{"compound": "IGZO", "space_group": "P2/m, monoclinic", "system": "complex of Li replacing Zn and Si replacing Ga, Ga and Zn ordered in rows, charge +1, spin 1/2, about C1 symmetry, nucleus: In with 6 O at 2.15 to 2.25 Å, 3.11 Å from the atom with the most spin", "method": "PBEsol on HSE06 geometries", "remark": "the isotropic part lacks core polarization", "isotropic hyperfine coupling constant a_iso for ¹¹⁵In [MHz]": -16.1, "axial hyperfine parameter b for indium-115 (with A∥ = a + 2b) [MHz]": 0.01}
{"compound": "gaseous AlCl3", "system": "at 10 Pa with 100 Pa N2 as the bath gas", "method": "unimolecular rate theory on r2SCAN-D4//PBE0-D3(BJ)", "remark": "the same calculation in ωB97M-V missed its lab check on main-group rates; faster routes may be missing", "log k upper limit (base 10, k in s⁻¹) for total one-step unimolecular decomposition at 100 °C": -54.4, "log k upper limit (base 10, k in s⁻¹) for total one-step unimolecular decomposition at 200 °C": -38.8, "log k upper limit (base 10, k in s⁻¹) for total one-step unimolecular decomposition at 300 °C": -29.1, "log k upper limit (base 10, k in s⁻¹) for total one-step unimolecular decomposition at 400 °C": -23.0}
{"compound": "amorphous SiO2 with 4.1 OH per nm²", "system": "reaction [C2H3O2]* + Ru(EtCp)2 → EtCp* + [C2H3O2]Ru(EtCp) (Ru(EtCp)2 = bis(ethylcyclopentadienyl)ruthenium) at a full inhibitor layer of acetic acid (bound by AcOH + OH* → C2H3O2* + H2O; 3.4 per nm²), less one molecule per cell,, 1.45 nm² cell", "method": "HSE06-D3(BJ)//r2SCAN+rVV10", "remark": "not checked against measurements; from a constrained structure, not a true saddle; one patch of a glass that a learned potential made; the slab has a lower form", "transition-state energy relative to the separated reactants [eV]": 2.48, "activation barrier from the adsorbed state [eV]": 3.33}
{"compound": "wurtzite AlN alloyed with Be and Zr at 12.5% and 12.5% of the cation sites, respectively", "system": "unstressed single-domain crystal, disorder represented by a single Al36Be6Zr6N48 quasirandom cell", "method": "r2SCAN+rVV10", "remark": "not checked against measurements; linear only in small strains", "elastic constant C11 [GPa]": 342, "elastic constant C12 [GPa]": 146, "elastic constant C13 [GPa]": 119, "elastic constant C33 [GPa]": 255, "elastic constant C44 [GPa]": 109}
{"compound": "layer of adsorbed NH3 on Ni/Si-terminated NiSi(010) (lattice parameters b < a < c)", "system": "slab area 1.16 × 10⁻¹⁴ cm² per cell", "method": "r2SCAN+rVV10//rev-vdW-DF2", "remark": "not checked against measurements", "mean adsorption energy (per adsorbate, negative for favorable adsorption) at a surface density of 0.9 nm⁻² [eV]": -1.31, "mean adsorption energy (per adsorbate, negative for favorable adsorption) at a surface density of 3.5 nm⁻² [eV]": -1.10, "mean adsorption energy (per adsorbate, negative for favorable adsorption) at a surface density of 5.2 nm⁻² [eV]": -0.86, "mean adsorption energy (per adsorbate, negative for favorable adsorption) at a surface density of 6.9 nm⁻² [eV]": -0.72}
{"compound": "interstitial H near the interface of amorphous Al2O3 on amorphous InGa3Zn2O8", "system": "4.0 Å into the amorphous InGa3Zn2O8 from interface 1, bonded to 1 O at charge +1, bonded to 1 Ga + 1 Zn at charge -1", "method": "DFT-r2SCAN", "remark": "one site in one model; shallow levels aren't counted", "equilibrium charge state over the entire bandgap of amorphous InGa3Zn2O8 [e]": 1}
{"compound": "monoclinic zirconia", "system": "complex of F replacing O and N replacing O, most stable geometry for each charge state", "method": "DFT-HSE06", "remark": "not checked against measurements", "minimum principal component of the elastic dipole tensor for q = 0 (positive = expansive) [eV]": -0.1, "intermediate principal elastic dipole component, charge 0 (sign convention: positive = expansive) [eV]": 1.8, "largest principal value of the elastic dipole tensor in charge state 0 (positive for lattice expansion) [eV]": 5.1}
{"compound": "one Ga atom on a substrate-free 1T-HfS2 single layer with an isolated S vacancy in the upper atomic plane of S", "method": "RPBE on r2SCAN+rVV10 geometries", "remark": "not checked against measurements", "E_b(top→bottom) through the sheet, referenced to the landing site [eV]": 2.67, "permeation barrier through the sheet from the lower side, relative to the adsorption site where the atom lands [eV]": 2.43}
{"compound": "conversion of surface-bound cyclo[C(C(C)(CH3))CCC(CH2)CHCH] to cyclo[C(C(C)(CH3))CCC(CH)CHCH] by O adatoms, with OH* as co-product, on Ru(0001)", "method": "harmonic transition-state theory on rev-vdW-DF2", "remark": "this method missed its lab check on barriers", "log10 k_fwd (s⁻¹ per site, unit coverages) at 200 °C": -2.8, "log10 k_fwd (s⁻¹ per site, unit coverages) at 300 °C": 0.0, "log10 k_fwd (s⁻¹ per site, unit coverages) at 400 °C": 2.0, "log10(k_rev/s⁻¹) at 300 °C, per site at unit coverages": 8.9}
{"compound": "the gas-phase reaction Ti(NMe2)4(NHMe2) → Ti(NMe2)4 + HNMe2", "method": "ωB97M(2)//PBE0-D3(BJ)", "remark": "not checked against measurements; a ligand is only loosely held", "ΔH_diss(298 K) of the bond [kJ mol⁻¹]": 21.1}
{"compound": "indium antimonide", "space_group": "F-43m, cubic", "system": "tensile loading in the [111] direction, uniaxial stress state", "method": "DFT-r2SCAN", "bond distance r_In–Sb (bond with the largest elongation, ε_tensile = 12.5%) [angstrom]": 3.093, "bond distance r_In–Sb (bond with the largest elongation, ε_tensile = 15%) [angstrom]": 3.176, "bond distance r_In–Sb (bond with the largest elongation, ε_tensile = 17.5%) [angstrom]": 3.283, "bond distance r_In–Sb (bond with the largest elongation, ε_tensile = 18.8%) [angstrom]": 3.344, "bond distance r_In–Sb (bond with the largest elongation, ε_tensile = 20%) [angstrom]": 3.415}
{"compound": "O-vacancy defect in an a-In-Ga-O film composition of In:Ga = 1:1 (atomic)", "method": "HISS", "remark": "a learned potential made the glass; leaves out levels buried in the valence band; some of its traps are shallow in r2SCAN, and may ionise in a larger cell", "inter-site standard deviation of the occupied defect-state Kohn-Sham eigenvalue, charge 0 [eV]": 0.52}
{"compound": "Ruddlesden–Popper (RP) compound Ba3Hf2O7", "system": "monodomain I4/mmm phase under (001) epitaxial strain of 0%, referred to ideal Ruddlesden-Popper axes a ≤ b, fixed-strain response at 0 K", "method": "DFT-PBEsol", "remark": "not checked against measurements", "average static dielectric constant": 35.2, "zero-frequency dielectric constant for E ⊥ film plane": 23.3, "static dielectric constant along a": 41.1, "ε_b(0)": 41.1, "static k value in the c direction": 23.3}
{"compound": "CO2 adsorbate on non-crystalline HfO2 with an areal density of 6.7 OH groups per nm²", "system": "coverage 0.84 per nm², reacted: CHO3 (with OH from the surface, on Hf)", "method": "r2SCAN+rVV10", "remark": "not checked against measurements; one small patch, and a learned potential made the glass; other products may be lower", "E_ads for reactive adsorption from the gas phase (negative if exothermic) [eV]": -0.62}
{"compound": "scission of chemisorbed SiCl2 into adsorbed SiCl and adsorbed Cl on CsCl-type RuSi(110) with Ru/Si termination", "method": "RPBE//rev-vdW-DF2", "activation energy from the adsorbed reactant [eV]": 0.65, "E_TS relative to the gas-phase reactant [eV]": -1.16}
{"compound": "otherwise H-passivated Si(001)-2×1 surface with Ge as the topmost atomic layer", "system": "reaction B2H6(g) → BH3* + BH3(g) (dissociative adsorption) at the two atoms of one dimer (bare Ge and bare Ge), slab model with a 2.36 nm² lateral cell", "method": "ωB97M-V//r2SCAN+rVV10 with a CCSD(T) cluster correction", "remark": "r2SCAN+rVV10 missed its lab check on barriers; the products lie above the transition state; the saddle covers only part of the step", "activation energy from the adsorbed state [eV]": 0.60, "transition-state energy relative to the separated reactants [eV]": 0.24, "energetic span of the reaction path, desorption included (largest rise from any state to a later one) [eV]": 0.71}
{"compound": "pristine TiN(100)", "system": "Cl atom (bonded to Si, and to Ti of the surface; one of 3 alike) of intact adsorbed SiHCl3, coverage = 0.86/nm2", "method": "r2SCAN on r2SCAN+rVV10 geometries", "remark": "at best metastable, as a reacted form is lower", "ground-state Bader charge of Cl [e]": -0.75, "net Bader charge of the core-ionized chlorine atom, core-hole charge included [e]": -0.10, "adsorbate Bader electron gain in the core-hole state (overstates charge transfer)": 0.70, "full span of initial-state Cl 2p3/2 XPS shifts within the set of like atoms (highest − lowest) [eV]": 0.31}
{"compound": "dissociative ionization of gaseous W(C6H6)(CO)3 by electron impact to give W(CO)3 + C6H6⁺ + 2 e⁻", "method": "B2GP-PLYP-D3(BJ)//ωB97X-D3(BJ)", "remark": "not checked against measurements", "thermochemical threshold at 0 K [eV]": 12.69}
{"compound": "F-terminated amorphous Al2O3 (7.2 F nm⁻²)", "system": "reaction F* + MoOCl4 → MoOFCl4* (bound by one of its O in the place of that F), 1.11 nm² of surface per supercell", "method": "rev-vdW-DF2//r2SCAN+rVV10", "remark": "r2SCAN+rVV10 missed its lab check on barriers; one patch of a glass that a learned potential made; the slab has a lower form", "transition-state energy relative to the separated reactants [eV]": -0.01}
{"compound": "indium arsenide", "space_group": "F-43m, cubic", "system": "C substituting for In at the (110) antiphase boundary, laterally displaced from the ideal structure, net charge +1 e (e > 0)", "method": "PBEsol on r2SCAN geometries", "remark": "not checked against measurements; the reference site may not be converged", "segregation energy at the site closest to the fault plane (negative = bound) [eV]": -0.675}
{"compound": "cubic yttrium oxide", "system": "Ni replacing Y, most stable geometry for each charge state", "method": "HSEsol", "remark": "the supercell may bias an open shell's anisotropy; not checked against measurements", "lowest of the three principal elastic dipole components, charge -1, Fermi level pinned to the VBM (positive = lattice dilation) [eV]": -8.6, "elastic dipole P_mid (intermediate eigenvalue, positive for outward expansion of the crystal), charge -1, E_F = VBM [eV]": -8.6, "largest principal value of the elastic dipole tensor in charge state -1 with the Fermi level at the VBM (positive for lattice expansion) [eV]": -4.1}
{"compound": "monolayer ZrSe2 on a polar monolayer of α-In2Se3-type Ga2Se3", "system": "1×1 on 1×1 cells, the polar layer strained to fit, the polar layer's dipole away from ZrSe2, which lies on its sixfold side", "method": "rev-vdW-DF2", "remark": "not checked against measurements", "binding energy per area between adjacent layers [meV/Å²]": 19.83, "perpendicular distance between facing atomic planes of neighbouring layers [angstrom]": 3.000}
{"compound": "freestanding HfO2 membrane with (001) faces and 6 cation layers, derived from the monoclinic P21/c polymorph", "system": "2×1 cell, bare, doped with 2 Al for Hf and 1 O vacancy per 53 Å² cell, dopants in the outermost cation layer", "method": "one-shot HSE06 on r2SCAN+rVV10 orbitals and geometries", "remark": "not checked against measurements; the k-mesh can miss a band edge", "ionization potential (IP) at the face nearest the dopants [eV]": 8.35, "E_vac − E_VBM at the far surface [eV]": 7.95, "E_vac − E_CBM at the surface near the dopants [eV]": 3.17, "far-side electron affinity [eV]": 2.78, "calculated band gap E_g (counting any surface states) [eV]": 5.17}
{"compound": "Mo(110), with half a layer of O in threefold hollows (2×1)", "system": "S atom (bonded to H and C, and to Mo of the surface; donating an H bond to O) of intact adsorbed MeSH, coverage 0.89 per nm²", "method": "RPBE ΔSCF on r2SCAN+rVV10 geometries", "remark": "not checked against measurements; at best metastable, as a reacted form is lower", "core-level S 2p3/2 binding-energy shift (relative to S bonded to H and C in gaseous MeSH, after adding the adsorbate-free surface's work function) [eV]": -0.76}